Computed values

- β-phase Ga$_2$O$_3$ (C2/m) doped on Ga sites to Ta/(Ta + Ga) = 2.5 at.% (9.5×10²⁰ Ta atoms/cm³), r2SCAN cell dimensions of the dopant-free crystal, periodic neutral dopants on 6-coordinate sites with O ligands, spin-orbit effects excluded: TASK on r2SCAN geometries (remark: not checked against measurements) Ta-projected weight of the conduction-band edge 3.5 %, CBM exchange splitting ΔE$_{ex}$ (minority − majority) -0.011 eV